Computed values

AsNb4P5Ta2 (Imm2) (+0.75% biaxial strain in the (001) plane) was studied in PET-OMAD-S (machine-learned potential), where its elastic strain energy equals 1.893 meV/atom and its mean in-plane normal stress in the tension-positive convention equals 2.483 GPa.

Ag3LiS2 (Ibam) (+0.75% uniaxial strain along [100]) was studied in CHGNet 0.3.0 (machine-learned potential) (remark: doubtful: it relaxed to a cell whose proportions differ from the given one's by over 8%), where its elastic strain energy equals 0.013 meV/atom and its σ (uniaxial, tension positive) equals 0.025 GPa.

Co2NiRuSi8 (Pmmm) (+3.6% shear strain between [010] and [100]) was studied in GFN1-xTB (tight binding) (remark: doubtful: it relaxed to a cell whose proportions differ from the given one's by over 8%), where its elastic strain energy equals 2.615 meV/atom and its σ_shear equals 1.551 GPa.

Within PET-OMat-S (machine-learned potential), Co3NiSi8 (Pm-3m) (+2% uniaxial strain along [110], other dimensions held) is found to have an elastic strain energy of 3.583 meV/atom and a σ (uniaxial, tension positive) of 4.233 GPa.

Within GFN1-xTB (tight binding), SiC (P-6m2) (+3.6% biaxial strain in the (0001) plane) is found to have an elastic strain energy of 70.39 meV/atom and a mean in-plane normal stress in the tension-positive convention of 18.38 GPa.

Within MACE-MPA-0 (machine-learned potential), cadmium germanium nitride (CdGeN2) (P3m1) (+3% biaxial strain in the (10-10) plane) is found to have an elastic strain energy of 17.14 meV/atom and a mean in-plane normal stress in the tension-positive convention of 6.454 GPa.

HgZnSe2 (P3m1) (+2.4% uniaxial strain along [1-100]) was studied in Stillinger-Weber (force field), where its elastic strain energy equals 3.247 meV/atom and its σ (uniaxial, tension positive) equals 1.729 GPa.

Within DFT-PBE, nickel dioxide (NiO2) (Fd-3m) (-3% biaxial strain in the (001) plane, other dimensions held) is found to have an elastic strain energy of 15.19 meV/atom and a mean in-plane normal stress in the tension-positive convention of -7.577 GPa.

GeO6Si2 (C2) (+1% biaxial strain in the (001) plane) was studied in CHGNet 0.3.0+D3(BJ) (machine-learned potential), where its elastic strain energy equals 0.514 meV/atom and its mean in-plane normal stress in the tension-positive convention equals 0.593 GPa.

Within DFT-PBEsol, CaTi4P6O24 (R-3) (+0.75% uniaxial strain along [0001]) is found to have an elastic strain energy of 0.187 meV/atom and a σ (uniaxial, tension positive) of 0.652 GPa.

Within DFT-PBE, BaCaF4 (R-3m) (-1% biaxial strain in the (0001) plane) is found to have an elastic strain energy of 1.339 meV/atom and a mean in-plane normal stress in the tension-positive convention of -0.966 GPa.

Within DFT-PBEsol, Ga6N5P (Cm) (+4.5% biaxial strain in the (001) plane, other dimensions held) is found to have an elastic strain energy of 53.12 meV/atom and a mean in-plane normal stress in the tension-positive convention of 13.67 GPa.

AlAsGaSb (R3m) (+2% biaxial strain in the (0001) plane) was studied in PBE+D3(BJ), where its elastic strain energy equals 8.390 meV/atom and its mean in-plane normal stress in the tension-positive convention equals 2.558 GPa.

AgH2NaO2 (P21212) (+3% uniaxial strain along [100], other dimensions held) was studied in DFT-PBEsol, where its elastic strain energy equals 1.081 meV/atom and its σ (uniaxial, tension positive) equals 1.489 GPa.

Within SevenNet-0 (machine-learned potential), GeSi6 (R3m) (+1.5% shear strain between [11-20] and [1-100]) is found to have an elastic strain energy of 0.665 meV/atom and a σ_shear of 0.684 GPa.

Hg4S5Zn (R3m) (-2.4% biaxial strain in the (10-10) plane) was studied in MACE-MPA-0 (machine-learned potential), where its elastic strain energy equals 6.878 meV/atom and its mean in-plane normal stress in the tension-positive convention equals -1.780 GPa.